DFT results

cubic TiVCoAl (#216), (1 1 0) face, 8.4 Å thick film
functional: r2SCAN
remark: doubtful
net magnetic moment μ: 0.75 μB per atom

tetragonal Fe3Co2 (#123), (1 1 0) face, 7.9 Å thick film
functional: r2SCAN+rVV10
net magnetic moment μ: 2.45 μB per atom

orthorhombic Fe3Al2 (#43)
functional: r2SCAN
net magnetic moment μ: 1.41 μB per atom

tetragonal RuCo2GeSi2 (#99)
functional: r2SCAN
net magnetic moment μ: 0.30 μB per atom

tetragonal FePdP (#129), (1 0 0) face, 7.2 Å thick film
functional: LDA
net magnetic moment μ: 0.55 μB per atom

LuVO3 perovskite, (0 0 1) face, 7.7 Å thick film
functional: HSE06
net magnetic moment μ: 0.40 μB per atom

GdAl, (110) film, about 8 Å thick
functional: PBEsol
net magnetic moment μ: 3.73 μB per atom

V3S4 (C2/m)
functional: r2SCAN
remark: doubtful: the run may have ended in a false, metastable or unconverged electronic or spin state
net magnetic moment μ: 0.29 μB per atom

monoclinic NiVO4 (#12)
functional: HISS
net magnetic moment μ: 0.17 μB per atom

tetragonal Rb4IrO4 (#87)
functional: HSE06
remark: not the ground state
net magnetic moment μ: 0.33 μB per atom

trigonal CsYMnBr6 (#149), (11-20) face, 14.0 Å thick film
functional: LDA
net magnetic moment μ: 0.56 μB per atom

orthorhombic BaYb2NiO5 (#71)
functional: r2SCAN
net magnetic moment μ: 0.00 μB per atom